Q: What does r²SCAN + spin-orbit coupling give for trigonal KAgCeF6 [P-3]?
A: The spin-orbit-induced spin splitting in the valence band is 0.00 meV, the linear spin-splitting coefficient for holes is 0.00 eV Å, the SOC-induced conduction-band spin splitting is 0.00 meV and the spin-splitting parameter α of the conduction band is 0.00 eV Å.

Task: estimate the r²SCAN + spin-orbit coupling result for trigonal CaPdTeO6 [P-31c].
Answer: spin-orbit-induced spin splitting in the valence band 0.00 meV, linear spin-splitting coefficient for holes 0.00 eV Å, SOC-induced conduction-band spin splitting 0.00 meV and spin-splitting parameter α of the conduction band 0.00 eV Å

Task: estimate the r²SCAN + spin-orbit coupling result for orthorhombic LiPtInO4 [Imma].
Answer: spin-orbit-induced spin splitting in the valence band 0.00 meV, linear spin-splitting coefficient for holes 0.00 eV Å, SOC-induced conduction-band spin splitting 0.00 meV and spin-splitting parameter α of the conduction band 0.00 eV Å

Task: estimate the r²SCAN + spin-orbit coupling result for monoclinic PbReO4Cl [C2/m].
Answer: spin-orbit-induced spin splitting in the valence band 0.00 meV, linear spin-splitting coefficient for holes 0.00 eV Å, SOC-induced conduction-band spin splitting 0.00 meV and spin-splitting parameter α of the conduction band 0.00 eV Å

Q: What does r²SCAN + spin-orbit coupling give for monoclinic C4H8CaO10P2 [P2/c]?
A: The spin-orbit-induced spin splitting in the valence band is 0.00 meV, the linear spin-splitting coefficient for holes is 0.00 eV Å, the SOC-induced conduction-band spin splitting is 0.00 meV and the spin-splitting parameter α of the conduction band is 0.00 eV Å.

Task: estimate the r²SCAN + spin-orbit coupling result for monoclinic C6H14N8NiO2 [P21/c].
Answer: spin-orbit-induced spin splitting in the valence band 0.00 meV, linear spin-splitting coefficient for holes 0.00 eV Å, SOC-induced conduction-band spin splitting 0.00 meV and spin-splitting parameter α of the conduction band 0.00 eV Å

Task: estimate the r²SCAN + spin-orbit coupling result for monazite-type CaSeO4 [P21/c].
Answer: spin-orbit-induced spin splitting in the valence band 0.00 meV, linear spin-splitting coefficient for holes 0.00 eV Å, SOC-induced conduction-band spin splitting 0.00 meV and spin-splitting parameter α of the conduction band 0.00 eV Å

Q: What does r²SCAN + spin-orbit coupling give for rhombohedral SrCd3(CO3)4 [R32]?
A: The spin-orbit-induced spin splitting in the valence band is 0.00 meV and the SOC-induced conduction-band spin splitting is 0.00 meV.

Task: estimate the r²SCAN + spin-orbit coupling result for Na3GaBr4 [Cmmm].
Answer: spin-orbit-induced spin splitting in the valence band 0.00 meV, linear spin-splitting coefficient for holes 0.00 eV Å, SOC-induced conduction-band spin splitting 0.00 meV and spin-splitting parameter α of the conduction band 0.00 eV Å

Q: What does r²SCAN + spin-orbit coupling give for orthorhombic MoO3?
A: The spin-orbit-induced spin splitting in the valence band is 0.00 meV, the linear spin-splitting coefficient for holes is 0.00 eV Å, the SOC-induced conduction-band spin splitting is 0.00 meV and the spin-splitting parameter α of the conduction band is 0.00 eV Å.

Q: What does r²SCAN + spin-orbit coupling give for tetragonal LaYZn2As2O2 [P4mm]?
A: The spin-orbit-induced spin splitting in the valence band is 0.00 meV and the SOC-induced conduction-band spin splitting is 0.00 meV.

Task: estimate the r²SCAN + spin-orbit coupling result for monoclinic Cs2SnSe2S [C2/m].
Answer: spin-orbit-induced spin splitting in the valence band 0.00 meV, linear spin-splitting coefficient for holes 0.00 eV Å, SOC-induced conduction-band spin splitting 0.00 meV and spin-splitting parameter α of the conduction band 0.00 eV Å